Calculated properties

crystal	space group	case	functional	remark	result
Ru (ruthenium)	#194	substitutional Mn-Mn pair on Ru sites, 96-site supercell, 5.05 Å apart, on lattice sites 5.06 Å apart, sharing 1 host neighbour, antiparallel moments	PBEsol on rescaled r²SCAN geometries	the same calculation in r2SCAN missed its lab check on indium's pairs in Cu and Ag; the functionals find different magnetic states	binding energy Eb (positive values indicate an attractive interaction) 0.006 eV
Mo (molybdenum)	#229	pair of substitutional tungsten (replacing molybdenum) and interstitial hydrogen atoms, 108-site cell, d_pair = 1.84 Å, 2 host neighbors in common, CN(H–Mo) = 3	PBEsol on rescaled r²SCAN geometries	not checked against measurements	binding energy Eb (positive values indicate an attractive interaction) -0.070 eV
single Ca atom on freestanding 1H-WSe2 monolayer with one Se vacancy in the top Se layer	-	-	HSE06+rVV10 on r²SCAN+rVV10 geometries	the same calculation in r2SCAN+rVV10 missed its lab check	−ΔE_ads at the most stable site, relative to the free atom 3.38 eV; transition-state energy for penetration relative to the free atom 2.75 eV; energy at the most stable site relative to an adatom on the pristine sheet -2.63 eV; transition-state energy for passing through the sheet, relative to an adatom on the pristine sheet 3.49 eV
Cu (copper)	#225	Al-Co complex formed by replacing two Cu atoms with one Al and one Co, 108-atom host supercell	RPBE on rescaled r²SCAN geometries	the same calculation in r2SCAN missed its lab check on indium's pairs in Cu and Ag	binding energy Eb in the most energetically favorable arrangement identified (positive values indicate attraction) 0.121 eV